At the DFT-LDA level, NbNCl [Pmn2_1, no. 31] shows an atomic volume of 17.4 A^3/atom. According to SevenNet-0 (machine-learned potential), KZnBi [P4/nmm, no. 129] has an elastic constant C44 of 6.69 GPa, a VRH Poisson's ratio of 0.322, a longitudinal wave velocity of the polycrystalline aggregate of 2.342 km s⁻¹, a polycrystalline shear wave velocity of 1.199 km s⁻¹ and a Debye temperature (elastic) of 125.3 K. At the DFT-LDA level, PtNi2 [P-3m1, no. 164] shows a magnetization M of 0.51 μB/atom. According to PET-OMat-S (machine-learned potential), SnGe2Te3 [P1, no. 1] (P1 ordered phase, 50% dissimilar pairs) has an energy relative to the Cm ordering of -1.619 meV per atom. According to rev-vdW-DF2, GeSn5O6 [P4mm, no. 99] has a mass per unit volume of 6.094 g/cm^3, a mean distance to the closest neighbouring atom of 2.210 Å, a unit-cell edge length a of 3.807 Å, a length of lattice vector c of 14.33 Å and an average distance from the Ge site to its 4 nearest neighbors of 2.134 Å. According to PET-OMAD-S (machine-learned potential), hcp Mg [P63/mmc] (-1% biaxial strain in the (0001) plane) (remark: without LO-TO splitting) has a highest phonon wavenumber at q = 0 (without LO–TO splitting) of 251 cm-1. In experiments on unstrained Mg (hcp, P63/mmc), the highest zone-centre phonon is 7.23 THz (290 K, Γ3+ mode, from force-constant fit to measured phonon data). According to PET-OMat-S (machine-learned potential), ordered Ga0.75Al0.25P0.875As0.125 [P3m1, no. 156] has a lowest optical-branch frequency at the BZ center (negative for an imaginary mode) of 37.27 cm-1. At the vdW-DF-C09 level, ordered Cd0.8Zn0.2Te [Imm2, no. 44] (-1% (001) biaxial strain) shows a strain energy per atom of 0.848 meV per atom and an avg. in-plane stress (+ = tension) of -0.397 GPa. At the PET-MAD-S 1.6 (machine-learned potential) level, ordered KBr0.5I0.5 [P4/mmm, no. 123] shows an atomic volume of 35.7 A^3/atom. According to GGA-PBE, Na2CrFeF6 [C2/m, no. 12] (-2% (001) biaxial strain) has a unit-cell edge length a of 10.16 Å, a b-axis lattice constant of 3.147 Å, a length of lattice vector c of 7.606 Å, a mass per unit volume of 3.659 g/cm^3, a mean distance to the closest neighbouring atom of 2.112 Å and a d_min(F–first shell) of 1.969 Å. According to r2SCAN+rVV10, niobium(III) nitride [P6_3mc, no. 186] has a DOS near EF (about ±0.2 eV) of 0.262 states/eV per atom and a mean carrier speed at the Fermi energy of 3.346 10⁵ m/s. According to r²SCAN, PtPdCo2Ge4 [Pm, no. 6] has an atomic volume of 14.6 A^3/atom.